First-principles data

Q: What does r2SCAN give for 2H-barium nickel trioxide?
A: The density is 6.13 g/cm³ and the cohesive energy is 5.00 eV/atom.

Task: estimate the r2SCAN result for Sb(SO₄)F (space group Cc).
Answer: formation energy -1.60 eV per atom